Computed values

r²SCAN+rVV10//rev-vdW-DF2 run on BO_ads → B_ads + O_ads on CoAl(110), Al/Co-terminated (remark: not checked against measurements; the slab's lower magnetic state isn't used) finished: ΔE_rxn (species adsorbed separately) = 0.59 eV
r²SCAN+rVV10 run on low-density SiO2 glass, one HCl molecule, at one cell's lowest site, centred 3.29 Å from the nearest atom of the undisturbed glass, closest contact H to O 2.01 Å, at rest (remark: the glass is a bond-switching model) finished: ω_harm of the guest (highest mode, fixed host) = 2770 cm-1, guest harm. vib. freq. (2nd highest, glass fixed) = 390 cm-1, harmonic wavenumber ν̃ of the 3rd highest guest mode in a rigid glass matrix = 350 cm-1, 4th largest harmonic wavenumber of the guest species with the host immobilized = 80 cm-1, 5th largest harmonic wavenumber of the guest species with the host immobilized = 50 cm-1, 6th largest harmonic wavenumber of the guest species with the host immobilized = 20 cm-1
DFT (PBEsol) run on clean Ti-terminated TiN(111) surface with an adsorbed Pt_5 cluster, lowest heaped or upright form (remark: includes a change of the slab's own moment; the slab's magnetism may be an artefact) finished: min. d(Pt–Pt), intracluster = 2.61 angstrom, d_min(Ti_surf) = 2.43 angstrom, Q_Bader of the cluster = -3.99 e, net spin magnetization of the cluster by Hirshfeld partitioning = 0.0 μB, adhesion energy from a single-point free-cluster reference at the supported geometry (positive if bound) = 20.56 eV
HSE06 on r²SCAN+rVV10 geometries run on B-substituted Al0.67Sc0.33N in the layered hexagonal phase, kept flat, with B at 16.7% cation-site occupancy, clamped to the wurtzite phase's (0001) plane at -3% biaxial strain, one quasi-random Al24Sc16B8N48 cell (remark: not checked against measurements) finished: ΔE relative to the wurtzite film = 252.2 meV per formula unit
hybrid DFT (HSE06) run on MgAlSi (space group Pnma), r2SCAN structure, axes b < a < c finished: (ρ₀λ)_a, constant mean free path = 38.1 ×10⁻¹⁶ Ω m², ρ₀λ product along b (constant mean free path approximation) = 10.2 ×10⁻¹⁶ Ω m², ρ₀λ product along c (constant mean free path approximation) = 12.9 ×10⁻¹⁶ Ω m², ρ×λ figure of merit (constant mean free path, from the isotropic average of the conductivity tensor) = 14.8 ×10⁻¹⁶ Ω m²
r²SCAN+rVV10 run on ZrO2:Al (Pca2₁, 6.25% cation-site substitution, 1.56% of O sites vacant for charge balance), (001) film at -1% biaxial strain, one quasi-random Zr30Al2O63 cell, single domain, axis 1 the long one and 3 along the polarization as counted from fluorite (remark: not checked against measurements) finished: piezoelectric coefficient e33 = -1.48 C m⁻², piezoelectric coefficient e31 = -1.50 C m⁻², piezoelectric coefficient e32 = -2.22 C m⁻², piezoelectric coefficient e15 = -0.27 C m⁻², piezoelectric coefficient e24 = 1.03 C m⁻²
ωB97M-V//ωB97X-D3(BJ) run on gas-phase dissociation As(CF3)⁺ (rearranged) → As + CF3⁺ (remark: not checked against measurements) finished: 0 K dissociation energy = 2.77 eV
DD-PBE0 run on Cl_O in amorphous In-Ga-Zn-O (In:Ga:Zn = 2:3:1), at an O site originally bonded to Ga at 1.84 Å, Ga at 1.85 Å, In at 2.16 Å, Fermi level at the conduction band minimum, against ½Cl2 and ½O2 (remark: a learned potential made the glass; not checked against measurements; one site in one model; the ion has left its site, so it's more like an interstitial near a neutral vacancy) finished: defect formation energy E^f[X^q] for q = -1 = 2.60 eV
DFT (r2SCAN) run on amorphous ternary oxide containing indium and zinc in a mole ratio of 5 to 1, Zn atom (neighbours O at 1.82, 1.91, 1.99 and 2.25 Å; nearest metal Zn at 2.88 Å; 2.77 Å from the defect) at interstitial H (charge +1; as a hydroxyl; nearest metals Zn at 2.6 Å, In at 2.7 Å, Zn at 2.8 Å, In at 2.9 Å and In at 3.2 Å) (remark: not checked against measurements; a learned potential made the glass; without the cell's charged background, about 0.2 eV higher per unit of positive charge; with the core hole its sign may differ) finished: Zn 1s binding energy shift in the initial-state approximation, relative to the Zn mean in the pristine film = 0.56 eV, Zn 1s binding energy shift in the initial-state approximation, relative to the same atom without the defect = 0.67 eV
DFT (r2SCAN) run on C-type Dy2O3, hydrogen in an interstitial position (H_i) finished: QTAIM charge of the H atom with the defect in the +1 charge state = 0.57 e, QTAIM charge of the H atom with the defect in the -1 charge state = -0.65 e
CCSD(T)//ωB97X-D3(BJ) run on reaction of Al(CH3)3 with SiH2Cl2 to form Al(SiHCl2)(CH3)2 and CH4 in the gas phase (remark: not checked against measurements) finished: reaction enthalpy ΔHr (298 K) = -6.0 kJ/mol
RPBE-D3//r²SCAN+rVV10 run on BuPO3H2 adsorbed on amorphous Si2N2O with 1.7 NH2, 3.4 OH and 3.4 NH per nm², coverage 0.85 per nm², intact (remark: not checked against measurements; one small patch, and a learned potential made the glass; the surface is metastable, as it has a lower form) finished: E_ads (negative for stable adsorption) = -1.34 eV